Formula  Space group  Case  Functional  Result
HgO  P3221  +4.5% biaxial strain in the (11-20) plane  BLYP+D3(BJ)  frequency of the lowest Γ-point optical mode (negative values denote imaginary frequencies) 30.60 cm^-1
CaPb2SnTe4  P4/mmm  +2.4% biaxial strain in the (001) plane  r²SCAN  frequency of the lowest Γ-point optical mode (negative values denote imaginary frequencies) -64.21 cm^-1
ordered Cs0.5K0.5Li2As0.5P0.5  Pmm2, No. 25  on the lattice of CsRbLi4AsP  GGA-PBEsol  frequency of the lowest Γ-point optical mode (negative values denote imaginary frequencies) 47.41 cm^-1
BeSe2Zn  Pna21, No. 33  at 3 GPa  r²SCAN  frequency of the lowest Γ-point optical mode (negative values denote imaginary frequencies) 68.21 cm^-1; mean electronic dielectric constant ε∞ 5.991; long-wavelength refractive index n∞ averaged over polarisation directions 2.448
RbS2Y  P-3m1, No. 164  -  r²SCAN  frequency of the lowest Γ-point optical mode (negative values denote imaginary frequencies) 61.95 cm^-1; isotropic average of the lattice thermal conductivity tensor at 300 K 4.260 W/m-K; κL (⊥ c, 300 K) 5.049 W/m-K; c-axis κ_lat at 300 K 2.682 W/m-K; mean phonon thermal conductivity κph at 300 K, excluding phonon-isotope scattering 4.297 W/m-K
Ge3C  R-3m  -  MACE-MPA-0 (machine-learned potential)  frequency of the lowest Γ-point optical mode (negative values denote imaginary frequencies) 28.81 cm^-1
AlCZr2  R3m, No. 160  -  GGA-PBEsol  frequency of the lowest Γ-point optical mode (negative values denote imaginary frequencies) 156.1 cm^-1
LaMgNi2Ga2  P-3m1  -  GGA-PBEsol  frequency of the lowest Γ-point optical mode (negative values denote imaginary frequencies) 83.24 cm^-1